[r2SCAN] BCuSSe [Cc]: theoretical density = 4.99 g cm⁻³, formation energy ΔEcp relative to the most competing phases = 35 meV atom⁻¹, E_coh per atom = 4.20 eV per atom
[r2SCAN] HPd₉Zr [Amm2], treated as non-magnetic: theoretical density = 11.13 g cm⁻³, E_coh per atom = 4.43 eV per atom, electronic DOS g(EF) = 0.682 per eV per atom
[r2SCAN] CuZnS2 [P3m1]: theoretical density = 4.36 g cm⁻³, formation energy ΔEcp relative to the most competing phases = 27 meV atom⁻¹, E_coh per atom = 3.43 eV per atom, electronic DOS g(EF) = 0.45 per eV per atom
[r2SCAN+rVV10] Ca2BiBr [R-3m]: theoretical density = 4.76 g cm⁻³, formation energy ΔEcp relative to the most competing phases = 85 meV atom⁻¹, E_coh per atom = 3.59 eV per atom
[r2SCAN+rVV10] Hg2GeO4 [Fddd]: theoretical density = 8.90 g cm⁻³, formation energy ΔEcp relative to the most competing phases = 18 meV atom⁻¹, E_coh per atom = 3.47 eV per atom
[r2SCAN+rVV10] ullmannite-type PdSSb: theoretical density = 7.20 g cm⁻³, formation energy ΔEcp relative to the most competing phases = -57 meV atom⁻¹, E_coh per atom = 3.90 eV per atom, electronic DOS g(EF) = 0.35 per eV per atom
[r2SCAN] ZrCuSn [Pnma]: theoretical density = 8.12 g cm⁻³, formation energy ΔEcp relative to the most competing phases = -28 meV atom⁻¹, E_coh per atom = 4.70 eV per atom, electronic DOS g(EF) = 0.40 per eV per atom
[r2SCAN] LaTe₂U [P4/mmm]: theoretical density = 7.99 g cm⁻³, E_coh per atom = 4.86 eV per atom, electronic DOS g(EF) = 0.685 per eV per atom
[r2SCAN] B₃W [C2/m]: theoretical density = 9.88 g cm⁻³, formation energy ΔEcp relative to the most competing phases = 139 meV atom⁻¹, E_coh per atom = 6.81 eV per atom, electronic DOS g(EF) = 0.12 per eV per atom
[r2SCAN+rVV10] Re₂TiV [Fm-3m]: theoretical density = 13.76 g cm⁻³, formation energy ΔEcp relative to the most competing phases = 10 meV atom⁻¹, E_coh per atom = 6.91 eV per atom, electronic DOS g(EF) = 0.49 per eV per atom
[r2SCAN] HfMoO₁₀P₂ [P4/n]: theoretical density = 4.91 g cm⁻³, E_coh per atom = 5.96 eV per atom
[PBE] γ-N₃Nb₄: theoretical density = 8.19 g cm⁻³, formation energy ΔEcp relative to the most competing phases = 54 meV atom⁻¹, E_coh per atom = 7.25 eV per atom, electronic DOS g(EF) = 0.41 per eV per atom; vs measured: NbN0.75 (alloy, γ, I4/mmm): density 8.32 g/cm³ (pycnometric)